Computed values

| Crystal | Space group | Case | Method | Remark | Result |
|---|---|---|---|---|---|
| H-passivated 4H-SiC(0001) with one H atom per top-layer Si | - | reaction Si-H* + Hf(NMe2)4 → Si-NMe2* + HfH(NMe2)3 (Hf(NMe2)4 = tetrakis(dimethylamido)hafnium), 0.98 nm² cell | rev-vdW-DF2//r2SCAN+rVV10 | r2SCAN+rVV10 missed its lab check on barriers; on the hexagonally stacked one of this polytype's two terraces | activation barrier relative to the adsorbed state 2.06 eV; TS energy relative to separated reactants 1.50 eV |
| reaction HMe-amd* → Me-amd* + H* on Ru/Si-terminated CsCl-type RuSi(110) | - | HMe-amd: N,N'-dimethylacetamidine, Me-amd: N,N'-dimethylacetamidinate | r2SCAN+rVV10//rev-vdW-DF2 | not checked against measurements | reaction energy for separately adsorbed reactants and products -0.33 eV |
| methylated a-SiO2 representing SiOCH, with surface densities of 2.8 nm⁻² for Si-CH3 and 1.4 nm⁻² for OH | - | reaction O-H* + MoO2Cl2 → O-MoO2Cl* + HCl at a full inhibitor layer of butylphosphonic acid (bound by BuPO3H2 + OH* → PC4H10O3* + H2O; 0.7 per nm²), 1.45 nm² cell, gas at 10 Pa | transition-state theory on r2SCAN+rVV10 | not checked against measurements; an unconfirmed saddle; one patch of a glass that a learned potential made; the separated products may be too high; the slab may have a lower form; with estimated vibrations | log10 of the net turnover frequency in s⁻¹ at 250 °C, neglecting competing reactions -7.3; log10 of the net turnover frequency in s⁻¹ at 400 °C, neglecting competing reactions -5.8; log10 of the net turnover frequency in s⁻¹ at 550 °C, neglecting competing reactions -4.7 |
| amorphous Al2O3 with 7.2 OH per nm² | - | reaction O-H* + MoCl5 → O-MoCl4* + HCl at a full inhibitor layer of acetic acid (bound by AcOH + OH* → C2H3O2* + H2O; 5.4 per nm²), 1.11 nm² cell, gas at 10 Pa | transition-state theory on r2SCAN+rVV10 | not checked against measurements; a higher saddle may lie on the way; a product has no bond to the surface, and might desorb; a surface atom is drawn up, over an unknown barrier; an unconfirmed saddle; one patch of a glass that a learned potential made; other bonds change too; the reference layer relaxed to a lower form; the slab has a lower form; with estimated vibrations | lg(k_rev/s⁻¹), T = 400 °C 5.2 |
| Al(N(CH3)2)2Cl/RuAl(100) (Al-terminated) | - | - | r2SCAN+rVV10//rev-vdW-DF2 | the same calculation in rev-vdW-DF2 missed its lab check | ΔE_ads (negative for stable adsorption) -3.37 eV; formation energy (reference states: Al(s), CH4(g), NH3(g), HCl(g), H2(g)) -0.73 eV |
| monoclinic ZrO2 | P21/c | interstitial gallium (Ga_i), in the lowest form on its migration path | r²SCAN | a rival form or path lies close; not checked against measurements | charge-state +1 relaxation volume, Fermi level pinned to the valence band edge 12.8 Å³; relaxation volume at charge +1, Fermi level at the bottom of the conduction band 12.9 Å³ |
| amorphous In-Ga-Zn-O (In:Ga:Zn = 2:3:1) | - | Ga atom (bonded to 4 O; 3.42 Å from the defect) at an O vacancy holding one H (charge -1; as H on metal; the missing O was bonded to 2 In, 1 Ga and 1 Zn; nearest metals In at 1.5 Å, In at 1.8 Å, In at 2.6 Å, In at 2.8 Å and Ga at 3.4 Å) | HSE06 on r2SCAN geometries | such values missed their lab check; a learned potential made the glass; metals trap two of the electrons, and in HSE06 such forms are almost never as stable as charge +1; the sign means little, as η is near 1 | ⁷¹Ga quadrupole coupling constant (C_Q) -15.2 MHz |
| diamond cubic Si | - | substitutional cobalt (Co_Si), in its lowest form at each charge | DD-r2SCAN | - | lowest principal value of the elastic dipole tensor for q = -1, EF = E_VBM (positive = expansive) -7.5 eV; P2 (principal elastic dipole components ordered P1 ≤ P2 ≤ P3, positive = expansive), q = -1, EF = E_VBM -0.1 eV; largest principal value of the elastic dipole tensor in charge state -1 with the Fermi level at the VBM (positive for lattice expansion) -0.1 eV |
| first transition state in the aqueous cleavage of the Si-O bond of Si(CH3)(OH)2-OSiH3 (a cluster model of a low-k organosilicate) by acid hydrolysis with H3O⁺ | - | 3 further explicit waters, etchant at 1 mol/L, associative path; at this point: Si-O forms and 2 H transfers | B3LYP-D4/C-PCM | - | silicon–oxygen separation along the bond to the leaving group 1.820 Å; magnitude of the imaginary vibrational frequency 261 1/cm; forming Si–O bond distance 2.033 Å; forming bond–leaving group bond angle 173 deg |
| otherwise H-covered GaN(0001) | - | reaction OH* + H* → O* + H2(g) (elimination from an adsorbed fragment; the group's H leaves with the other site's H) at two neighbouring top atoms (Ga-OH and Ga-H), H on three top atoms in four, 1.05 nm² cell | rev-vdW-DF2//r2SCAN+rVV10 | not checked against measurements; the surface rearranged as it relaxed | net reaction energy to the desorbed, separated products 1.08 eV; ΔE(ads. products), pre-desorption reaction energy 1.01 eV; desorption energy of the gas-phase product 0.08 eV |
| Ti(NMe2)4 adsorbed on bare Ti(0001) | - | coverage 0.84 per nm², intact | r2SCAN+rVV10 | the slab's magnetism is unchecked; the slab's magnetism is probably much exaggerated; at best metastable, as a reacted form is lower in r2SCAN+rVV10; some Bader basins are ill defined | sum of the net atomic Bader charges over the adsorbate -0.97 e |
| an isolated pair of neutral Cl and Sb atoms | - | lowest electronic state found, classical scattering by the repulsive part of the potential, Sb striking Cl at rest, by laboratory energy | scalar-relativistic r2SCAN | not checked against measurements | Sn(E = 443 eV) 694 eV Å²; Sn(E = 1330 eV) 1230 eV Å²; Sn(E = 4435 eV) 2120 eV Å²; Sn(E = 13304 eV) 3070 eV Å² |
| the first intermediate in the aqueous cleavage of the Si-O bond of Si(OSiH3)2F-OSiH3 (a cluster model of SiO2) by water (helped by H3PO4) | - | 3 further explicit waters, etchant at 1 mol/L, associative path; at this point: adduct | ωB97M-V/SMD//B3LYP-D4 | - | Wiberg bond order between the central Si and the leaving O 0.66; IAO atomic charge at the Si centre 1.91 e; intrinsic atomic orbital (IAO) charge of the departing oxygen -1.00 e |
| W | Im-3m | ledge along [1-11] on the (110)-oriented surface, unreconstructed, one layer high, from the vicinal (3 2 -1) surface with terraces 6.4 Å wide, for the W atom with 12 neighbours within 3.28 Å | PBEsol | - | displacement u⊥ from the bulk lattice site (normal to the vicinal plane, positive outwards) 0.04 Å; average relative bond-length change Δd/d_bulk -0.5 %; εd − EF (occupied states only) -2.65 eV |
| Al3 N4 Y1 | Cm | lanthanum substitutional on yttrium (La_Y), an ordered alloy | HSE06 | - | upper limit of the stable charge-state range 1 e; lowest stable charge state 0.00 e |
| amorphous InGaZnO4 generated with a cooling rate of 3 K/ps | - | Zn atom (bonded to 4 O and 1 H; to 4 O without the defect; 1.87 Å from the defect) at interstitial H (charge -1; as H on metal; nearest metals Zn at 1.7 Å, Zn at 1.9 Å, In at 2.2 Å, Ga at 2.7 Å and Ga at 3.1 Å) | LAK on r2SCAN geometries | such values missed their lab check; a learned potential made the glass; usually not the lowest form at this charge; includes a lasting rearrangement of the glass | ⁶⁷Zn NQCC (C_Q) -12.3 MHz |